r2SCAN+rVV10 predicts that a polar tetragonal (P4mm) BaTiO3(001) slab between the (001) faces of two short-circuited platinum electrodes (17 cation planes, terminated by TiO2, fcc Pt lattice-matched to the film, abrupt interfaces, single-domain polarization, all outermost cations at the top interface substituted by Hf, upward polarization (toward the top)) (remark: not checked against measurements) has a zero-field P_⊥ of the film-center structure of 35.7 μC/cm2, an electric displacement field at the center of the film of 36.1 μC/cm2, a through-thickness strain in the middle of the film relative to bulk strained to the same in-plane lattice of 0.1 % and an average out-of-plane polar off-centering of cations relative to anions in the bulk of 0.14 Å.
r2SCAN+rVV10 gives a shorted capacitor of polar (Pca21) Hf0.5Zr0.5O2 (001) between W(110) electrodes (8 cation planes thick, ordered alloy, bcc W strained to fit the film, abrupt single-domain model, polarization counted from cubic fluorite, with Ti in place of the metal of the electrode's first plane at its top interface, polarized toward the top interface) (remark: not checked against measurements; a band edge is near the Fermi level in r2SCAN+rVV10, so carriers may spill into the film) an out-of-plane zero-field polarization of the structure at the film center, relative to cubic fluorite of 43.0 μC/cm2 and an electric displacement field at the center of the film of 40.1 μC/cm2.